{"formula": "Y8H", "sg": "P3m1", "case": "NM calculation", "xc": "r2SCAN meta-GGA", "density [g/cm³]": 4.37, "cohesive energy [eV/atom]": 4.03, "states at Fermi level [per eV per atom]": 1.559}
{"formula": "La2Cu2Te3Se", "sg": "P-1", "xc": "r2SCAN meta-GGA", "density [g/cm³]": 6.71, "energy above competing phases [meV/atom]": 22, "cohesive energy [eV/atom]": 4.42}
{"formula": "ScHf2Ti6N9", "sg": "R-3m", "xc": "r2SCAN meta-GGA", "density [g/cm³]": 7.42, "energy above competing phases [meV/atom]": 42, "cohesive energy [eV/atom]": 6.82, "states at Fermi level [per eV per atom]": 0.42}
{"formula": "BaTa2O6 (barium metatantalate)", "sg": "Pbam", "observed": "BaTa2O6 (hexagonal, P6/mmm): density 7.65 g/cm³ (experimental density)", "xc": "r2SCAN meta-GGA", "density [g/cm³]": 7.93, "energy above competing phases [meV/atom]": -47, "cohesive energy [eV/atom]": 7.17}
{"formula": "K2Zr4O3N3", "sg": "P-3m1", "xc": "r2SCAN meta-GGA", "density [g/cm³]": 5.40, "energy above competing phases [meV/atom]": 88, "cohesive energy [eV/atom]": 6.18, "states at Fermi level [per eV per atom]": 0.22}
{"formula": "La3GaO", "sg": "Pm-3m", "xc": "r2SCAN meta-GGA", "density [g/cm³]": 6.64, "energy above competing phases [meV/atom]": 7, "cohesive energy [eV/atom]": 5.02, "states at Fermi level [per eV per atom]": 0.54}
{"formula": "MgPtTeO6", "sg": "P-31c", "xc": "r2SCAN meta-GGA", "density [g/cm³]": 7.21, "energy above competing phases [meV/atom]": -7, "cohesive energy [eV/atom]": 4.37}
{"formula": "OsGe", "sg": "P213", "xc": "r2SCAN meta-GGA", "density [g/cm³]": 14.79, "energy above competing phases [meV/atom]": 172, "cohesive energy [eV/atom]": 5.83}